[r2SCAN] InGaZnO4 (amorphous), Zn atom (bonded to 4 O; 3.84 Å from the defect) at interstitial H (charge +1; as a hydroxyl; nearest metals Zn at 2.5 Å, Zn at 2.5 Å, In at 2.6 Å, Zn at 2.7 Å and Ga at 3.1 Å) (remark: not checked against measurements; a learned potential made the glass; includes a lasting rearrangement of the glass; without the cell's charged background, about 0.2 eV higher per unit of positive charge; with the core hole its sign may differ): ΔE_B(Zn 1s, initial state) with respect to the pristine-film Zn average = -0.10 eV, change in the atom's initial-state Zn 1s binding energy on introducing the defect = -0.13 eV